Calculated properties

Calculations on AlS3SeV [P21/m, No. 11] with r2SCAN+rVV10 yield a net magnetization of 0.00 μ_B/atom.
With r2SCAN, we obtain for GaO4Sc3 [P-3, No. 147] a heat of formation of -3.22 eV/atom.
With HSE06, we obtain for K14LaO20Si4Tc [I-4, No. 82] a calculated minimum direct band gap of 1.03 eV and a calculated band gap with SOC of 1.03 eV.
With r2SCAN, we obtain for fluorite CeO2 a B_0 of 192 GPa. As measured, CeO2 (Fm-3m) has a bulk modulus of 230 GPa (fluorite).